Simulation summary

rhombohedral TiMo$_6$ (space group R-3m) by HSE12s → atomic volume 15.3 Å3/atom
orthorhombic KLi$_2$F$_3$ (space group Immm) by RPA@r2SCAN (remark: doubtful: it includes the strain energy of another functional's geometry) → ΔH$_f$ -3.07 eV per atom
tetragonal WZnAl$_2$ (space group I-4m2), (001) in-plane biaxial strain of -1% by SOGGA → frequency of the lowest Γ-point optical mode (negative values denote imaginary frequencies) 140.4 cm^-1
rhombohedral Ca$_2$TeI$_2$ (space group R-3m), cell parameters taken from Sr$_2$TeI$_2$ by optB88-vdW → frequency of the lowest Γ-point optical mode (negative values denote imaginary frequencies) 40.34 cm^-1
Ga4AlP5 (space group R3m) by r2SCAN → ΔH$_f$ -0.57 eV per atom
rhombohedral Sn$_4$SiGe$_5$ (space group R3m) by r2SCAN → calculated density 5.278 g/cm^3, average nearest-neighbor distance ⟨d$_{NN}$⟩ 2.538 Å, unit-cell parameter a 4.254 Å, cell length c 52.16 Å, average nearest-neighbor distance around Si (CN = 4) 2.514 Å, average nearest-neighbor distance around Ge (CN = 4) 2.588 Å
tetragonal MoIrPt (space group I4mm) by r2SCAN (remark: doubtful) → room-temperature resistivity 13.2 μΩ·cm
orthorhombic Hf$_3$TiCN$_3$ (space group Pmm2), cell parameters taken from Hf$_3$ZrCN$_3$ by PBEsol → calculated band gap E$_g$ 0.00 eV